GeBi2Se2Te2 (space group Imm2) by WC → average volume per atom 30.8 Å^3/atom
ZrNiSi2 (space group Pmn2_1, no. 31), +0.8% biaxial strain in the (001) plane by PBE → lattice parameter a 3.908 Å, unit-cell parameter b 5.761 Å, lattice parameter c 5.194 Å, ρ 5.853 g/cm³, mean NN distance 2.476 Å, minimum distance from Si to its nearest neighbors 2.383 Å